compound	space group	functional	shear modulus of elasticity [GPa]	Young's modulus E [GPa]
KTaNbMoSi6N12	P-6	r2SCAN	59	150
TaPd₂Cu	I4/mmm	r2SCAN	71	192
MgCo₃B₂	P6/mmm	r2SCAN	126	317
La2ThTe5	Pnma	r2SCAN	24	62
strontium digermanide (SrGe₂)	P6₃mc	r2SCAN+rVV10	37	89
Y6Mg22Zr	R3m	r2SCAN	24	60
Cs₃Ta₂As₄O₁₂Cl	P2₁/c	r2SCAN	16	39
B₄AsP₃	P3m1	r2SCAN+rVV10	164	369
Ca2PaB6C6	Pbam	PBEsol	120	291
TlO(OH)	R3m	r2SCAN+rVV10	19	54
ScAlHf₂N₂	P6₃/mmc	r2SCAN	133	319
Cd3BeS8	R3	r2SCAN	23	58